Calculated properties

## HfCrCuS4 [P2/m, No. 10]
DFT (r2SCAN) results
electron band mass: 0.49 m_e

## Zr3Hf5Sc [P6_3/mcm, No. 193]
DFT (r2SCAN) results
spectral position of the reflectivity minimum: 600 nm
reflectance at the dip minimum: 51 %

## C15H12F2O2 [P-1, No. 2]
r2SCAN+rVV10 results
mean Bader charge on carbon atoms: 0.19 e
mean Bader charge on hydrogen atoms: 0.07 e
mean Bader charge on oxygen atoms: -1.18 e
mean Bader charge on fluorine atoms: -0.69 e

## AuHgKSe2 [P2/c, No. 13]
r2SCAN+rVV10 results
electron density-of-states effective mass: 0.98 m_e
Nc at 300 K: 2.4e+19 per cm³
spacing of the two lowest CBs: 0.00 eV
mh: 0.71 m_e
effective hole mass for density of states calculations: 0.71 m_e
effective density of states for holes at T = 300 K: 1.5e+19 per cm³

## PuNa2O4 [Pbam, No. 55]
DFT (r2SCAN) results
total magnetic moment per atom: 0.3 μB/atom

## UPb2K3Se6 [C2/m, No. 12]
hybrid DFT (HSE06) results
theoretical E_gap: 1.9 eV

## TiUF7 [P2_1, No. 4]
r2SCAN+U results
nearest-neighbour Ti–F distance: 1.91 Å
nearest-neighbour U–F distance: 2.21 Å

## NiNdGe3 [Cmmm, No. 65]
DFT (r2SCAN) results
interband ε2 at 0.5 eV: 32
interband ε2 at 0.75 eV: 28
interband ε2 at 1 eV: 23
interband ε2 at 1.25 eV: 28
interband ε2 at 1.5 eV: 24
interband ε2 at 2 eV: 21

## Ga8CoY2 [P4/mmm, No. 123]
DFT (r2SCAN) results
DOS at the Fermi level: 0.33 per eV per atom

## MnTiTe3 [R-3]
r2SCAN+rVV10 results
formation energy per atom: -0.7 eV per atom

## Pt2PdY [P4/mmm, No. 123]
DFT (r2SCAN) results
yttrium electric field gradient (Vzz): -1.98 ×10²¹ V/m²
EFG asymmetry (Y): 0.00
palladium electric field gradient (Vzz): -7.86 ×10²¹ V/m²
EFG asymmetry (Pd): 0.00
magnitude of the Pd quadrupole coupling constant: 125 MHz
highest-frequency Pd NQR line: 37.6 MHz

## Au5Cs7O2 [Immm, No. 71]
DFT (r2SCAN) results
elastic modulus c44: 9.6 GPa
elastic modulus c55: 5.4 GPa
elastic modulus c66: 6.4 GPa

## Ni6AlGe [P4/mmm]
DFT (r2SCAN) results
average QTAIM atomic volume of Ni: 11.8 Å3
average QTAIM atomic volume of Al: 5.1 Å3
average QTAIM atomic volume of Ge: 12.4 Å3

## Ni2BaF6 [P-31m, No. 162]
r2SCAN+U results
avg. spin mag. moment per Ni (own + induced): 2 μB

## half-Heusler SnIrNb
DFT (r2SCAN) results
incompressibility: 187 GPa

## Na2FeU2(C2O4)6·4H2O [P-1]
r2SCAN+U results
VB1–VB2 splitting in the spin channel of the VBM: 1.71 eV
E_VBM − E_VBM(opposite spin): 0.54 eV